Calculated properties

formula & symmetry & case & theory & remark & result \\
\hline
hexagonal Zn2SbI & P-6m2 & at 0.5 GPa & WC & - & calculated band gap 0.0 eV \\
Ca2TiSnO6 & P4/mmm & at 6 GPa & GLLB-SC & doubtful & hole mass (harmonic mean over directions) 1.432 m_e \\
rhombohedral lanthanum yttrium oxide LaY3O6 & R3 & -1.2% biaxial strain in the (0001) plane & HSE06@PBE & - & calculated smallest direct gap 6.482 eV \\
cubic barium strontium niobium oxide BaSrNb2O6 & Fm-3m & +1.5% biaxial strain in the (001) plane & DFT-LDA & - & density of states within about 0.2 eV of the Fermi level 0.246 states/eV per atom; energy relative to the unstrained cell 7.657 meV/atom; mean in-plane stress, positive in tension 6.078 GPa \\